Calculated properties

Compound & Case & Functional & Remark & Result \\
\hline
SiHF2* -> SiHF* + F* on RhSi(011) with the MnP structure, Si-terminated, in the b < a < c setting & - & optB88-vdW//rev-vdW-DF2 & the same calculation in rev-vdW-DF2 missed its lab check & activation barrier relative to the adsorbed reactant 0.23 eV \\
gas-phase ion-pair formation e⁻ + TiCpH3 → TiH3⁺ (rearranged) + Cp⁻ + e⁻ & - & B2GP-PLYP-D3(BJ)//ωB97X-D3(BJ) & not checked against measurements & thermochemical onset at 0 K 9.33 eV \\
gaseous BBr3(thf) & name: tribromo(tetrahydrofuran)boron & binary-encounter-Bethe (BEB) theory on Hartree-Fock orbitals with an ωB97M-V threshold & not checked against measurements & electron-impact ionization rate constant (Maxwellian EEDF, Te = 2 eV) 7.3e-16 m³/s; electron-impact ionization rate constant (Maxwellian EEDF, Te = 3 eV) 5.8e-15 m³/s; electron-impact ionization rate constant (Maxwellian EEDF, Te = 5 eV) 3.6e-14 m³/s; electron-impact ionization rate constant (Maxwellian EEDF, Te = 10 eV) 1.8e-13 m³/s \\
OH-terminated amorphous Al2O3 (7.2 OH nm⁻²) & reaction HfCp(OMe)3 → Hf(C5H5)(OMe)2* + OMe* (HfCp(OMe)3 = (cyclopentadienyl)trimethoxohafnium), 1.11 nm² supercell & r²SCAN+rVV10 & crowded by its periodic images; one patch of a glass that a learned potential made; the slab has a lower form & Hf–O separation at the saddle point for the bond that forms 2.35 Å; O–Al separation at the saddle point for the bond that forms 1.79 Å; Hf–O separation at the saddle point for the bond that breaks 2.86 Å; lower bound on the magnitude of the imaginary vibrational frequency at the transition state 36 cm⁻¹ \\
Si & B_Si–Ge_Si pair, charge -1, C3v symmetry, local vibrational mode: the highest of 2, 2-fold degenerate & RPBE at r²SCAN's lattice & - & harmonic frequency calculated in the 64-atom host supercell with one k-point 636 cm⁻¹ \\
a single Cu adatom on Cu(100) with Ga in a quarter of its top layer & - & transition-state theory on r²SCAN+rVV10 & not checked against measurements; the added element's arrangement is assumed; the prefactor is assumed, and may be tenfold off & exchange rate per path with a surface atom at 25 °C 930 s⁻¹; exchange rate per path with a surface atom at 100 °C 79000 s⁻¹; exchange rate per path with a surface atom at 250 °C 1.2e+07 s⁻¹; exchange rate per path with a surface atom at 400 °C 2.1e+08 s⁻¹ \\
aqueous cleavage of the Ga-O bond of Ga(OH)2(H2O)-OIn(OH)2(H2O) (a cluster model of an oxide of In, Ga, Zn or Sn, such as IGZO or ITO) by HF2⁻ & with 3 extra explicit water molecules and 1 M etchant, route where the new group first attaches to the metal & PBE0-D3(BJ)/SMD//B3LYP-D4 & this method missed its lab check; the change with temperature is unreliable; rough, as its top isn't a saddle; the metal has fewer neighbors than in many solids, so may react far more easily than its film; the metal may hold too few waters; ωB97M-V's barriers on metals are below measured ones; forms with a further bridge, which can be much lower, were left out & base-10 logarithm of the per-bond Eyring rate in s⁻¹ at 80 °C and an etchant concentration of 1 mol L⁻¹ 10.3 \\
3-atom Au nanocluster on adsorbate-free beta-Mo2N(001) & lowest-energy geometry found, no chemical reaction with the support & r²SCAN+rVV10 & this method missed its lab check; the slab's magnetism may be an artefact; the flat form isn't level & Eb/n relative to isolated adatoms (positive = attractive) -0.19 eV; energy to remove one atom from the cluster as an isolated adatom 1.20 eV; formation energy per atom with respect to bulk metal 0.02 eV; average energy per atom needed to remove all atoms of the cluster from the surface to vacuum as free atoms 3.80 eV \\
pristine Ni(111) & ordered monolayer of the thiol C2H6S (R-SH → RS* + ½ H2, R = ethyl), grafting density 3.85 molecules/nm², 1 per simulation cell & optB88-vdW on rev-vdW-DF2 geometries & not checked against measurements; noisy by about 0.05 eV & work function of the surface without the monolayer 5.39 eV \\
HfCl4 adsorbed on a bare amorphous InGaZnO4 slab & molecular adsorption, coverage 0.86 nm⁻² & ωB97M-V//r²SCAN+rVV10 & not checked against measurements; one small patch, and a learned potential made the glass & binding energy to the surface (negative if bound) -3.97 eV \\
In-doped monoclinic HfO2 (P21/c) with In on 6.25% of cation sites and charge-compensating vacancies on 1.56% of O sites & Hf30In2O63 SQS supercell, one configuration, matched to the polar phase's (001) plane at 0% biaxial strain, own lowest-energy orientation & r²SCAN+rVV10 & - & average Bader charge of In 2.00 e; average Bader charge of Hf 2.72 e; average Bader charge of O -1.36 e \\
the reaction CH2NH* → CHNH* + H* on Co/Si-terminated CoSi2(110) & - & optB88-vdW//rev-vdW-DF2 & the same calculation in rev-vdW-DF2 missed its lab check & activation barrier relative to the adsorbed reactant 0.70 eV; ETS relative to the gas-phase reactant -1.30 eV \\